Calculated properties

Calculations on titanium niobium nitride (Ti₄NbN₄) (I4/m, tetragonal) with rev-vdW-DF2 yield a density of states within about 0.2 eV of the Fermi level of 0.498 states/eV per atom.

With GGA-PBEsol, we obtain for La2Mn3ZnSi4 (P-4m2) a density of states within about 0.2 eV of the Fermi level of 0.684 states/eV per atom, a spin polarisation near the Fermi level of -26.71 % and a largest spin moment on one atom of 2.874 μB.

Calculations on Mn6O (P-31m) (-1.5% uniaxial strain along [11-20]) with vdW-DF3-opt1 yield a density of states within about 0.2 eV of the Fermi level of 1.132 states/eV per atom.

Calculations on WMoPd4 (P4/mmm) (+1.5% shear strain between [001] and [110]) with GGA-PBEsol yield a density of states within about 0.2 eV of the Fermi level of 0.753 states/eV per atom, an energy relative to the unstrained cell of 1.146 meV/atom and a shear stress of 1.896 GPa.

Calculations on lithium bismuth selenide (Li₃BiSe₄) (I4/mmm, tetragonal) with vdW-DF3-opt1 yield a density of states within about 0.2 eV of the Fermi level of 0.892 states/eV per atom.

Calculations on titanium tin tantalum sulfide (TiSnTaS₆) (P3m1, trigonal) (+1% uniaxial deformation along [112̄0]) with r2SCAN+D3(BJ) yield a density of states within about 0.2 eV of the Fermi level of 0.308 states/eV per atom, an energy relative to the unstrained cell of 0.921 meV/atom and a uniaxial stress, positive in tension of 1.412 GPa.

With LDA, we obtain for tin telluride (Sn₃Te₄) (R3̄m, rhombohedral) (with the lattice vectors of Pt₃Te₄) a density of states within about 0.2 eV of the Fermi level of 0.309 states/eV per atom.

Calculations on YZnAl intermetallic (P6₃/mmc, hexagonal) (-1.2% (0001) biaxial strain) with LDA (remark: doubtful: the average over energy may be far from the value at the Fermi level itself, and can even change the other way) yield a density of states within about 0.2 eV of the Fermi level of 0.589 states/eV per atom.

With r²SCAN, we obtain for ordered Zr₀.₅Ti₀.₅Ir₃ (Fm3̄m, cubic) (+0.8% uniaxial deformation along [001]) a density of states within about 0.2 eV of the Fermi level of 0.701 states/eV per atom, an energy relative to the unstrained cell of 0.875 meV/atom and a uniaxial stress, positive in tension of 2.382 GPa.

With LDA, we obtain for nickel selenide (Ni₂Se) (Cmcm, orthorhombic) (-1% uniaxial deformation along [001]) a density of states within about 0.2 eV of the Fermi level of 1.123 states/eV per atom.

With AM05, we obtain for lanthanum platinum tin silicide (LaPtSn₂Si) (I4mm, tetragonal) a density of states within about 0.2 eV of the Fermi level of 0.305 states/eV per atom.

Calculations on As₄Te₃ (R3̄m, rhombohedral) with GGA-PBEsol yield a density of states within about 0.2 eV of the Fermi level of 0.106 states/eV per atom.